First-principles data

β-ZrF4(100), ligand transfer F* + Zn(CH3)2 → CH3* + ZnF(CH3), which hands CH3 to a top Zr atom (originally bonded to 6 F), 1.54 nm² cell
functional: rev-vdW-DF2//r²SCAN+rVV10
remark: r2SCAN+rVV10 missed its lab check on barriers; the saddle covers only part of the step; the saddle may be that of another motion
ΔE‡ relative to the adsorbed state: 0.11 eV
energy of the transition state relative to the isolated reactants: -0.24 eV
ETS − E_products(ads): 0.06 eV
overall activation energy with desorption included, taken as the largest climb from any state to a later one: 1.61 eV

indium zinc oxide (amorphous, 1 In per 3 Zn), Zn atom (bonded to 4 O at 1.93 to 2.04 Å), quenched structure 7, no defects
functional: r²SCAN with semicore states
remark: such values missed their lab check; a learned potential made the glass
electric quadrupole interaction constant C_Q(⁶⁷Zn): 17.0 MHz

amorphous InGaZnO4 (cooled at 3 K/ps), O atom (bonded to 2 Ga and 1 Zn; 2.33 Å from the defect) at an O vacancy with one H 4.4 Å away (charge +1; as H on metal; the missing O was bonded to 2 Ga and 1 Zn; the metals nearest to the vacant site are Ga at 1.8 Å, Ga at 2.0 Å, Zn at 2.7 Å, Zn at 2.9 Å and Zn at 3.2 Å)
functional: DFT (r2SCAN)
remark: not checked against measurements; a learned potential made the glass; without the cell's charged background, about 0.2 eV higher per unit of positive charge; with the core hole its sign may differ
O 1s binding energy shift without final-state effects, relative to the O average in the defect-free film: 0.41 eV
initial-state O 1s core-level shift (CLS) from the same atom's binding energy in the pristine structure: -0.03 eV

amorphous Ga-Zn oxide (Ga:Zn = 1:1), Zn atom (bonded to 4 O; 3.70 Å from the defect) at an O vacancy (charge 0; the missing O was bonded to 2 Ga and 1 Zn; nearest metals Zn at 1.5 Å, Ga at 1.6 Å, Ga at 2.5 Å, Zn at 3.0 Å and Ga at 3.3 Å)
functional: DFT (r2SCAN)
remark: not checked against measurements; a learned potential made the glass; with the core hole its sign may differ
Zn 1s binding energy shift without final-state effects, relative to the Zn average in the defect-free film: -0.32 eV
initial-state Zn 1s core-level shift (CLS) from the same atom's binding energy in the pristine structure: -0.26 eV

protolytic elimination of CH₄ from Sn(CH₃)₂(OH)₂ + H₂O to form Sn(CH₃)(OH)₃ in the gas phase
functional: PW6B95-D3(BJ)//ωB97X-D3(BJ)
remark: the same calculation in ωB97M-V missed its lab check on activation energies
ΔH‡(298 K) relative to separated reactants on the singlet surface: 124.3 kJ mol⁻¹

indium gallium oxide (amorphous, 1 In per 2 Ga), O atom (bonded to 3 Ga; 3.12 Å from the defect) at interstitial H (charge -1; as H on metal; nearest metals Ga at 1.6 Å, Ga at 2.2 Å, Ga at 2.6 Å, In at 2.8 Å and Ga at 3.1 Å)
functional: DFT (r2SCAN)
remark: such values missed their lab check; a learned potential made the glass; usually not the lowest form at this charge
¹⁷O quadrupolar coupling constant C_Q: 5.38 MHz
ηQ: 0.48

SiH₂Cl adsorbed on the Cl-precovered (8.1 nm⁻²), Si-terminated (112) surface of tetragonal MoSi₂, slab cell with a surface area of 1.24 nm²
functional: r²SCAN+rVV10//rev-vdW-DF2
remark: the same calculation in rev-vdW-DF2 missed its lab check on clean surfaces; the surface itself rearranges; the layer rearranges into a higher form than its reference, and a lower one may exist; an adsorbed state may be short-lived; the layer has a lower arrangement that the search missed; may include a further rebuilding of the surface
change in adsorption energy relative to the clean surface (positive = weaker binding): 1.26 eV

protolytic elimination of HI from TaI₅ + CH₃SH to form Ta(CH₃S)I₄ in the gas phase
functional: transition-state theory with Eckart tunneling on PBE0-D3(BJ)//ωB97X-D3(BJ)
remark: the same calculation in ωB97M-V missed its lab check on rates
log10 rate constant (cm3 molecule-1 s-1, 100 °C, high-P limit): -15.9
log10 rate constant (cm3 molecule-1 s-1, 200 °C, high-P limit): -15.6
log10 rate constant (cm3 molecule-1 s-1, 300 °C, high-P limit): -15.4
log10 rate constant (cm3 molecule-1 s-1, 400 °C, high-P limit): -15.2